Calculated properties

Crystal  Case  Functional  Remark  Ionization energy averaged over both surfaces [eV]  Eea averaged over the two sides [eV]  Calculated band gap Eg (counting any surface states) [eV]
freestanding Hf0.5Zr0.5O2 membrane with (010) faces and 6 cation layers, derived from the polar oIII polymorph (Pca2_1)  both faces modified, each with 1 × (2 F replacing one O) per 27 Å² cell, Hf and Zr occupying alternate planes, polar along c  HSE06 on r2SCAN+rVV10 geometries  not checked against measurements; the k-mesh can miss a band edge  9.77  4.03  5.75